Calculated properties

Crystal; Space group; System; Method; Remark; Result
BaAuAs; Cmcm; -; PBEsol; -; volume 27 Å³ per atom
Ba₃LaSn₂O₉; P3̄m1; tin-site indium (In_Sn), 1 in every 4 substituted; WC; doubtful: it includes the strain energy of another functional's geometry; substitution energy 2.3 eV
ZrTi₂Pd₃GeSi₂; Cm; -; GLLB-SC; -; hole mass (harmonic mean over directions) 0.757 m_e
TbFe4Al8; I4/mmm; neutral H interstitial, 26-atom cell; PBEsol; -; "density of states within about 0.4 eV of the Fermi level 0.983 states/eV per atom; spin polarisation near the Fermi level -59.78 %; net spin moment of the cell 22.04 μB; largest spin moment on one atom 5.926 μB"
W₂Cr; Cmcm; (001)-oriented surface, 8.7 Å thick; MS-PBEl; -; work function 4.8 eV
hexagonal Ca5Ir3O12; P-62m, #189; Bi-on-Ir substitution, 1 of 6 replaced; LDA; -; density of states within about 0.4 eV of the Fermi level 0.504 states/eV per atom
Y₄Ru₃Ni; -; (100) surface slab, film thickness ~7 Å, {110}-oriented with respect to the parent cubic axes, Pt in place of the outermost Ni; HSE06; -; work function 3.8 eV
IrN2; P21/c; -; HSE06; -; "calculated widest gap near the Fermi level 1.180 eV; calculated gap between filled and empty levels 1.180 eV"
InAl₃P₂As₂; R3m; (112̄0)-oriented surface, 4.0 Å thick; MACE-MPA-0+D3(BJ) (machine-learned potential); -; surface energy 0.8 J/m²
orthorhombic calcium stannate; -; (100)-oriented surface, 8.5 Å thick; r2SCAN; -; electron affinity 4.4 eV
Pt₇Cu₅; C2/m; -; r2SCAN; -; energy of formation -0.1 eV per atom
ordered Sn₀.₅Ge₀.₅Te; Fdd2; (100)-oriented surface, 10.8 Å thick; PBEsol; -; ionization potential 4.5 eV
Nb3C; Pmmn; -; HSE06; doubtful: it includes the strain energy of another functional's geometry; energy of formation -0.4 eV per atom
Nb₂Ru; I4/mmm; neutral nitrogen interstitial defect (Nᵢ), Ru-rich environment, 27 atoms per supercell; SOGGA; doubtful: it includes the strain energy of another functional's geometry; defect formation energy -1.9 eV
BaAl₂Ga₂O₇; P6₃/m; -; PBEsol; -; static permittivity 10
ZrBr2; R-3; (10-11) surface, 14.5 Å film; r2SCAN+D3(BJ); -; electron affinity 4.4 eV